Calculated properties

Formula, Space group, System, Theory, Remark, Result
Ag3Sn4, "C2/m, No. 12", "(001) face, 16.6 Å thin film", HSE12s, doubtful: it includes the strain energy of another functional's geometry, E_surf 0.59 J/m^2
In2Ga3P3As2, "Cm, No. 8", "Mg at the Ga position (site 2 of 3), substitution level 1/9", PET-OMAD-S+D3(BJ) (machine-learned potential), -, ΔE_sub 0.17 eV